DFT results

aminated m-HfO2(001) with 3.8 bridging NH2/nm² and 3.8 bridging OH/nm², C atom (in C4F5; bonded to 2 F and C; C-F 1.32 Å, C-C 1.33 Å) of reacted hexafluorobutadiene (split into C4F5 (on O) and F (on Hf)), adsorption density 0.95 nm⁻²
functional: PBEsol ΔSCF on r2SCAN+rVV10 geometries
remark: its lab check passed, but had no case like this; the surface is metastable, as it has a lower form; other products may be lower; less sure, as electrons probably drifted into a level that the hole pulls down
C 1s BE (vs. E_vac of the adsorbate-free surface, one-point calibration to experiment): 293.84 eV

dimerized (100) face of Si0.5Ge0.5, each dimer carrying OH on its silicon atom and H on its germanium atom, with the OH groups zigzagging from side to side along the row, C atom (in C8H26N4Sn; bonded to 3 H and N; one of 8 alike) of reacted Sn(NMe2)4 (turned into C8H26N4Sn (with H2 from the slab, on Ge)), adsorption density 0.82 nm⁻²
functional: PBEsol ΔSCF on r2SCAN+rVV10 geometries
remark: its lab check passed, but had no case like this; one random arrangement of the alloy; other products may be lower
C 1s BE (vs. E_vac of the adsorbate-free surface, one-point calibration to experiment): 290.00 eV

clean monoclinic ZrO2(-111) surface, C atom (bonded to 2 C and 2 Co) of intact adsorbed dicobalt hexacarbonyl tert-butylacetylene, adsorption density 0.75 nm⁻²
functional: r2SCAN ΔSCF on r2SCAN+rVV10 geometries
remark: its lab check passed, but had no case like this; at best metastable, as a reacted form is lower; less sure, as electrons probably drifted into a level that the hole pulls down
C 1s BE (vs. E_vac of the adsorbate-free surface, one-point calibration to experiment): 288.99 eV

α-cristobalite SiO2(101) slab with single (Q3) silanols at a coverage of 4.9 nm⁻², C atom (in a molecule with no bond to the surface; bonded to 3 H and N; one of 8 alike) of intact adsorbed Zr(NMe2)4, adsorption density 0.61 nm⁻²
functional: r2SCAN ΔSCF on r2SCAN+rVV10 geometries
remark: its lab check passed, but had no case like this; at best metastable, as a reacted form is lower
C 1s BE (vs. E_vac of the adsorbate-free surface, one-point calibration to experiment): 291.28 eV

4H-SiC(000-1) slab with one H atom bonded to each top-layer C atom, surface C atom (bonded to H and 2 Si, and to O of the adsorbate; 0.3 Å above the adsorbate-free surface's top heavy atom) beside adsorbed atomic O, adsorption density 1.02 nm⁻²
functional: HSE06 ΔSCF on r2SCAN+rVV10 geometries
remark: at best metastable, as a reacted form is lower; a bond of the surface opens
C 1s BE (vs. E_vac of the adsorbate-free surface, one-point calibration to experiment): 287.93 eV
C 1s binding energy shift relative to the substrate peak: 1.97 eV

hydroxylated α-Al2O3(0001) termination with 15.3 μ-OH/nm², C atom (bonded to 3 H and N; one of 6 alike) of intact adsorbed Al(NMe2)3, adsorption density 0.73 nm⁻²
functional: HSE06 ΔSCF on r2SCAN+rVV10 geometries
remark: its lab check passed, but had no case like this
C 1s BE (vs. E_vac of the adsorbate-free surface, one-point calibration to experiment): 289.24 eV

hydroxyl-covered anatase TiO2(001) with a terminal OH density of 4.7 × 10¹⁴ cm⁻², C atom (bonded to 2 H and 2 C) of intact adsorbed Si(nPr)(OMe)3, adsorption density 0.78 nm⁻²
functional: HSE06 ΔSCF on r2SCAN+rVV10 geometries
remark: its lab check passed, but had no case like this; the real surface's full reconstruction is left out
C 1s BE (vs. E_vac of the adsorbate-free surface, one-point calibration to experiment): 290.08 eV

uncovered (0001) face of cobalt, C atom (in C11H10Co2O5; bonded to O and Co, and to 3 Co of the surface; one of 3 alike) of the adsorbed product of the step CCTBA → CO* + C11H10Co2O5* (CCTBA dissociates at its Co-C bond), adsorption density 1.19 nm⁻²
functional: PBEsol ΔSCF on r2SCAN+rVV10 geometries
remark: its lab check passed, but had no case like this; the product may have lower forms
binding energy of the C 1s photoemission line (zero at the Fermi level, calibrated using one measured line): 285.64 eV

clean C54-TiSi2(001), C atom (bonded to 2 C and 2 Co) of intact adsorbed dicobalt hexacarbonyl tert-butylacetylene, adsorption density 0.64 nm⁻²
functional: RPBE ΔSCF on r2SCAN+rVV10 geometries
remark: its lab check passed, but had no case like this; the thin slab distorts; the surface is metastable, as it has a lower form; partly dissociated, with a bond stretched by over 18%
binding energy of the C 1s photoemission line (zero at the Fermi level, calibrated using one measured line): 283.65 eV

clean β-Si3N4(0001) slab, C atom (in C2H5; bonded to 3 H and C; one of 2 alike) of reacted GaEt3 (split into C2H5Ga (on N) and 2 × C2H5 (on Si)), adsorption density 0.67 nm⁻²
functional: HSE06 ΔSCF on r2SCAN+rVV10 geometries
remark: its lab check passed, but had no case like this; the surface is metastable, as it has a lower form; other products may be lower
C 1s BE (vs. E_vac of the adsorbate-free surface, one-point calibration to experiment): 290.13 eV

clean AlN(10-10), C atom (in C2H6N; bonded to 3 H and N; C-N 1.43 Å) of reacted ZrCp(NMe2)3 (split into C9H17N2Zr (on Al and N) and C2H6N (on Al)), adsorption density 0.59 nm⁻²
functional: PBEsol ΔSCF on r2SCAN+rVV10 geometries
remark: its lab check passed, but had no case like this; other products may be lower
C 1s BE (vs. E_vac of the adsorbate-free surface, one-point calibration to experiment): 290.53 eV

Si(100)-(2×1), with one F on each dimer atom, C atom (in C4H10Al; bonded to 2 H, C and Al; one of 2 alike) of reacted AlEt3 (split into C4H10AlF (with F from the slab, on F) and C2H5 (on Si)), coverage 0.85 per nm²
functional: r2SCAN ΔSCF on r2SCAN+rVV10 geometries
remark: its lab check passed, but had no case like this; other products may be lower
C 1s BE (vs. E_vac of the adsorbate-free surface, one-point calibration to experiment): 288.93 eV

clean GaN(10-10), C atom (bonded to 2 H, C and Al; one of 2 alike) of intact adsorbed AlEt3, adsorption density 1.01 nm⁻²
functional: HSE06 ΔSCF on r2SCAN+rVV10 geometries
remark: its lab check passed, but had no case like this; at best metastable, as a reacted form is lower
C 1s BE (vs. E_vac of the adsorbate-free surface, one-point calibration to experiment): 288.54 eV

(0001) face of ruthenium with 25% of its hcp hollows filled by oxygen in a 2×2 superstructure, C atom (bonded to 3 H and C; one of 2 alike) of intact adsorbed Hf(MeCp)2Me(OMe), adsorption density 0.57 nm⁻²
functional: RPBE ΔSCF on r2SCAN+rVV10 geometries
remark: its lab check passed, but had no case like this; at best metastable, as a reacted form is lower
binding energy of the C 1s photoemission line (zero at the Fermi level, calibrated using one measured line): 284.46 eV

uncovered (110) face of tungsten, C atom (bonded to H, O and C, and to 2 W of the surface) of intact adsorbed benzaldehyde, adsorption density 0.88 nm⁻²
functional: PBEsol ΔSCF on r2SCAN+rVV10 geometries
remark: its lab check passed, but had no case like this
binding energy of the C 1s photoemission line (zero at the Fermi level, calibrated using one measured line): 285.93 eV

uncovered (100) face of copper, C atom (in C6H18N3Ti; bonded to 3 H and N; one of 6 alike) of the adsorbed product of the step Ti(NMe2)4 → Ti(NMe2)3* + NMe2*, adsorption density 0.99 nm⁻²
functional: PBEsol ΔSCF on r2SCAN+rVV10 geometries
remark: its lab check passed, but had no case like this; the product may have lower forms; the hole is probably overscreened in this small cell; a charge-transfer final state, so the main line may lie higher
binding energy of the C 1s photoemission line (zero at the Fermi level, calibrated using one measured line): 286.13 eV

uncovered (111) face of palladium, C atom (in C6H5CoO; bonded to O and Co, and to Pd of the surface) of the adsorbed product of the step CoCp(CO)2 → Co(C5H5)(CO)* + CO*, adsorption density 0.95 nm⁻²
functional: PBEsol ΔSCF on r2SCAN+rVV10 geometries
remark: its lab check passed, but had no case like this; may be in another magnetic state; the product may have lower forms
binding energy of the C 1s photoemission line (zero at the Fermi level, calibrated using one measured line): 285.74 eV

Ir(111) with a quarter monolayer of O adsorbed at fcc hollows in a (2×2) pattern, C atom (bonded to H, 2 C and Ir; one of 7 alike) of intact adsorbed (1,5-cyclooctadiene)(ethylcyclopentadienyl)iridium, adsorption density 0.98 nm⁻²
functional: r2SCAN ΔSCF on r2SCAN+rVV10 geometries
remark: its lab check passed, but had no case like this; the hole is probably overscreened in this small cell; a charge-transfer final state, so the main line may lie higher
binding energy of the C 1s photoemission line (zero at the Fermi level, calibrated using one measured line): 284.58 eV

bare NiSi(010), in the setting Pnma, whose b is the shortest axis, C atom (bonded to 3 H and C; one of 4 alike) of intact adsorbed Si(OEt)4, coverage 0.44 per nm²
functional: RPBE ΔSCF on r2SCAN+rVV10 geometries
remark: its lab check passed, but had no case like this; the thin slab distorts; the surface is metastable, as it has a lower form
binding energy of the C 1s photoemission line (zero at the Fermi level, calibrated using one measured line): 285.56 eV

distorted cubic TaN(100) without adsorbates, C atom (in C2H6N; bonded to 3 H and N; one of 2 alike) of reacted Sn(NMe2)4 (split into C6H18N3Sn (on Ta) and C2H6N (on Ta)), adsorption density 0.65 nm⁻²
functional: r2SCAN ΔSCF on r2SCAN+rVV10 geometries
remark: its lab check passed, but had no case like this; the thin slab distorts; the surface is metastable, as it has a lower form; the slab is probably too thin, so it may be 0.4 eV off; other products may be lower
binding energy of the C 1s photoemission line (zero at the Fermi level, calibrated using one measured line): 286.00 eV

Ge(100)-(2×1), with one H on each dimer atom, C atom (in C2H6In; bonded to 3 H and In; one of 2 alike) of reacted InMe3 (split into C2H6In (on Ge) and CH3 (on Ge)), coverage 0.78 per nm²
functional: HSE06 ΔSCF on r2SCAN+rVV10 geometries
remark: its lab check passed, but had no case like this; other products may be lower
C 1s BE (vs. E_vac of the adsorbate-free surface, one-point calibration to experiment): 288.45 eV